Computed values

crystal; space group; method; density [g/cm³]; mean distance to the nearest neighbour [Å]; lattice constant a [Å]; lattice constant c [Å]; mean distance from the Ru site to its 8 nearest neighbours [Å]
RuZn5Zr; P4/mmm; r2SCAN; 7.393; 2.612; 4.359; 6.138; 2.530